First-principles data

## RuAl(110) with 1.0 F per nm² on the terrace, etch step *RuF2 + *F → RuF3(g) (the Ru is an adatom, and takes F from the terrace), 1.00 nm² cell
RPBE//r²SCAN+rVV10 results
remark: not checked against measurements; a structure isn't fully relaxed; its electronic state is in doubt; r2SCAN+rVV10's magnetism here may be an artefact; the open-shell product is less sure
overall reaction energy to the desorbed products: 3.90 eV
E_des(product): 3.12 eV
desorption energy of the gaseous product from its lowest adsorbed form found: 3.95 eV

## W solute at the Rh(111)∥bcc-Ta(110) CSL interface, one solute atom per 0.75 nm², matched at 6:5 surface cells, rotated by 19.5°, Ta strained by -0.4% and -2.4%
r2SCAN results
remark: not checked against measurements; an idealized interface, with no sites tried inside the Ta; the host has moments that may be an artifact; the conductor would break within itself first
surface segregation energy of the solute at the Ta fracture surface relative to a substitutional site in bulk Rh (negative = favorable): 3.04 eV

## 4H-SiC, (P_Si–Oᵢ) defect complex, 4H polytype, charge -1, Cs symmetry, local vibrational mode: the highest of 5, mostly of atoms other than the defect's O and P, in a phonon gap
PBEsol at r²SCAN's lattice results
remark: its lab check passed, but had no case like this
harmonic vibrational wavenumber: 697 1/cm

## amorphous InGaZnO₄ with 6.9 OH groups/nm², O atom (in a molecule with no bond to the surface; bonded to H and O; donating an H bond to O; one of 2 alike) of intact adsorbed H2O2, coverage 0.86 per nm²
r²SCAN ΔSCF on r²SCAN+rVV10 geometries results
remark: its lab check passed, but had no case like this; one small patch, and a learned potential made the glass; the surface is metastable, as it has a lower form; less sure, as electrons probably drifted into a level that the hole pulls down
O 1s core ionization energy (relative to the vacuum level of the surface with no adsorbate, calibrated using one experimental peak): 537.84 eV
O 1s binding energy shift relative to the substrate peak: 3.29 eV
final-state (screening) contribution to the O 1s binding energy shift from the substrate line: 1.33 eV